Within rev-vdW-DF2, Ti(OMe)4 adsorbed on bare NiSi(010), in the setting Pnma, whose b is the shortest axis (associative (non-dissociative) adsorption at 0.89 nm⁻²) (remark: not checked against measurements; may include a relaxation of the slab itself; partly dissociated, with a bond stretched by over 18%; the thin slab distorts; counts from the monomer, though the vapour can be largely dimers; the surface is metastable, as it has a lower form) is found to have an adsorption energy (negative if bound) of -3.04 eV.
Within RPBE//rev-vdW-DF2, SiH4 adsorbed on the (111) facet of CoSi2 with Si as the terminating layer (remark: the same calculation in rev-vdW-DF2 missed its lab check; an adsorbed state has a lower form, perhaps behind a barrier) is found to have an adsorption energy (negative if bound) of 0.09 eV.
CH2 on a distorted clean cubic TaN(100) surface (associative (non-dissociative) adsorption at 0.65 nm⁻²) was studied in vdW-DF2 (remark: the same calculation in r2SCAN+rVV10 missed its lab check; the clean slab has a lower form in this method; the thin slab distorts; the surface is metastable, as it has a lower form), where its adsorption energy (negative if bound) equals -4.06 eV.
Within RPBE//rev-vdW-DF2, MoOF4 on B/Mo(110) at an B precoverage of 23.2 atoms/nm² (supercell area of 1.12 nm²) (remark: the same calculation in rev-vdW-DF2 missed its lab check on clean surfaces) is found to have an adsorption energy (negative if bound) of 0.19 eV.